Compound  Case  Theory  Remark  Result
the reaction Rh(cyclo[CH2CHCHCHCHCH])(MeCp)* → Rh(MeCp)* + cyclo[CH2CHCHCHCHCH]* on Rh(100)  -  optB88-vdW//rev-vdW-DF2  this method puts whole depositions too far uphill; a bond is so stretched that an adsorbate may be little more than its pieces; a ligand is bound by another atom than usual; an adsorbate's ring lies on the surface, and has nearly left its metal  reaction energy (each species adsorbed separately) -0.45 eV
bond scission of adsorbed CH₃CHCH₂N(CH₃)CH₃ that gives CH₃CHCH₂* and N(CH₃)₂* on the Al-terminated (10-11) surface of Ni₂Al₃  -  optB88-vdW//rev-vdW-DF2  not checked against measurements  reaction energy (each species adsorbed separately) -0.94 eV
HCOOH* dissociation to HCOO* and H* on the Ir(211) surface at a Cp precoverage of 1.6 nm⁻²  1.82 nm² surface supercell  rev-vdW-DF2  not checked against measurements  reaction energy (each species adsorbed separately) -1.21 eV
reaction Mo(N(CH3)2)2* + H* → Mo(N(CH3)2)* + HN(CH3)2* on Mo/Si-terminated tetragonal MoSi2(110)  -  RPBE//rev-vdW-DF2  this method puts whole depositions too far uphill  reaction energy (each species adsorbed separately) 0.03 eV
surface step CHCHCHCHCCHCH* → CHCHCHCHC* + C₂H₂* on aluminum/copper-terminated η2-CuAl(001), cell axes b < c < a  -  RPBE//rev-vdW-DF2  not checked against measurements  reaction energy (each species adsorbed separately) 0.11 eV
the reaction Al(CH3)3* → Al(CH3)2* + CH3* on Al-terminated θ-CuAl2(001) precovered with 2.2 hfac per nm²  1.83 nm² cell, hfac: hexafluoroacetylacetonate  RPBE//rev-vdW-DF2  this method puts whole depositions too far uphill; the layer rearranges into a lower form than its reference; the surface itself rearranges; the layer has a lower arrangement that the search missed; the search may have missed a lower arrangement of the layer  reaction energy (each species adsorbed separately) 0.21 eV
Pt–I bond scission of PtI* to Pt* + I* over Pt(111)  -  RPBE//rev-vdW-DF2  this method puts whole depositions too far uphill  reaction energy (each species adsorbed separately) 0.24 eV
reaction Ru(Me-amd)2* + O* → Ru(CH3NC(CH3)NCH2)(Me-amd)* + OH* on Ru(10-15)  Me-amd: N,N'-dimethylacetamidinate  rev-vdW-DF2  this method puts whole depositions too far uphill  reaction energy (each species adsorbed separately) 0.24 eV
Si(001) 2x1 (rest of the surface covered with H)  reaction CH3* + H* → CH4(g) (recombinative desorption) at facing atoms of two dimer rows (Si-CH3 and Ge-H), 2.36 nm² surface cell  HSE06-D3(BJ)//r2SCAN+rVV10  not checked against measurements  reaction energy (to the separated products) 1.87 eV; reaction energy (to the adsorbed products, before desorption) 1.70 eV; desorption energy of the gaseous product 0.17 eV
reaction Al(Me-amd)Cl2* → Al(Me-amd)Cl* + Cl* on Al-terminated NiAl(100)  Me-amd: N,N'-dimethylacetamidinate  rev-vdW-DF2  this method puts whole depositions too far uphill  reaction energy (each species adsorbed separately) -0.08 eV